First-principles data

Calculations on GdIn10GaGe6Te36 (P1) with r2SCAN+rVV10 yield an incompressibility of 15 GPa.

Calculations on the Zr₇Na₂N₁₀ (2 0 -1) surface (C2/m) with r2SCAN yield an E_surf of 1.2 J m-2.